formula  symmetry  case  method  remark  result
Pt₃In  C2/m  -  optB88-vdW  -  mean density of states in a window of roughly ±0.4 eV centred on EF 0.625 states/eV per atom
TiZnGa  P6₃/mmc  -  PBEsol  without LO-TO splitting  top zone-centre optical mode 264 cm-1
Cs₂PbCl₂Br₂  I4/mmm  -  HSE06  -  formation energy from the elements -1.7 eV atom⁻¹
wolframite-type scandium niobate  -  Ir_{Nb}, 1 in every 4 substituted  HSE06  doubtful  highest spin moment of any atom 0.989 μ_B
CsKMg₂Sb₂  P4mm  -  PET-MAD-S 1.6 (machine-learned potential)  -  G_VRH 13.05 GPa; VRH Young's modulus 31.78 GPa; second-order elastic constant C11 48.96 GPa; second-order elastic constant C12 4.53 GPa; second-order elastic constant C13 11.43 GPa; second-order elastic constant C33 23.03 GPa
Fe₂AlGe  Fm3̄m  Si_{Ge}, 1 in every 8 substituted  PET-OMat-S (machine-learned potential)  -  substitution energy E_sub -0.9 eV
HgZn₃Se₄  P3m1  -  LDA  doubtful: it includes the strain energy of another functional's geometry  formation energy from the elements -0.5 eV atom⁻¹
beta-gallium(III) selenide  -  Ni_{Ga} (site 2 of 2), 8.33% Ni doping  LDA  doubtful: the moment doesn't fit the electron count, so bands are partly filled on this k-mesh  net spin magnetic moment per cell 2.796 μ_B; highest spin moment of any atom 1.225 μ_B